First-principles data

| Compound | System | Functional | Remark | Result |
|---|---|---|---|---|
| 5-layer stack of BN in Ab Bc Ca Ac Ca stacking | anion positions in capital letters, lowest atomic plane first | rev-vdW-DF2 with spin-orbit coupling | not checked against measurements | VBM at K relative to the vacuum level above -5.758 eV; layer 1 contribution to the VBM (layers counted from the bottom) 100 %; layer 2 contribution to the VBM (layers counted from the bottom) 0.00 %; layer 3 contribution to the VBM (layers counted from the bottom) 0.00 %; layer 4 contribution to the VBM (layers counted from the bottom) 0.00 %; layer 5 contribution to the VBM (layers counted from the bottom) 0.00 % |
| stack of α-In2Se3-type In2S3 (fourfold side up), α-In2Se3-type In2S3 (fourfold side down) and α-In2Se3-type In2S3 (fourfold side down) (bottom to top) in AcBbA BaAcB AbBcA stacking | anion positions in capital letters, lowest atomic plane first | r2SCAN+rVV10 | not checked against measurements; rough, as the gap is nearly or fully closed | vacuum-aligned VBM (top-side vacuum, at fractional distance 0.25 from Γ to M) -7.410 eV; layer 1 contribution to the VBM (layers counted from the bottom) 0.00 %; layer 2 contribution to the VBM (layers counted from the bottom) 0.00 %; layer 3 contribution to the VBM (layers counted from the bottom) 100 %; Γ-point CB edge position vs. top vacuum level -7.374 eV; CBM weight on layer 1 from the bottom 45 % |
| bilayer of H-WSTe (Te-W-S from the bottom) on MoSe2 in AbA BcB stacking | stacking listed bottom to top, anions in uppercase, layers strained to a common in-plane lattice constant | DFT (LDA) | not checked against measurements | energy of the valence band top measured from the vacuum level above -6.045 eV; E$_C$ − E$_{vac}$,top -5.289 eV |
| a 5-layer stack of MoS2 in AbA BcB AbA BaB AcA stacking | sites lettered from the bottom, anions in capitals | HSE06 on r2SCAN+rVV10 geometries | not checked against measurements | valence band maximum at the Γ point with respect to the top-surface vacuum level -5.791 eV; layer 1 contribution to the VBM (layers counted from the bottom) 8 %; layer 2 contribution to the VBM (layers counted from the bottom) 34 %; layer 3 contribution to the VBM (layers counted from the bottom) 34 %; layer 4 contribution to the VBM (layers counted from the bottom) 19 %; layer 5 contribution to the VBM (layers counted from the bottom) 4 % |